RhSn2 [I4/mcm, no. 140] ((110) biaxial strain, ε = +1%) was studied in r2SCAN (remark: without LO-TO splitting), where its top optical phonon equals 218 cm-1.

Within PBEsol, CsK3Au2Sb2 [Pm, no. 6] (remark: doubtful) is found to have a mean electronic relative permittivity of 7.862 and a long-wavelength refractive index (mean over directions) of 2.804.

CaPdNiP2 [I-4m2] (+2.4% uniaxial strain along [001]) was studied in mTASK, where its density of states within about 0.2 eV of the Fermi level equals 0.417 states/eV per atom.

MgLu2SiO6 [I4/m, no. 87] was studied in PBEsol, where its energy of formation equals -3.2 eV/atom.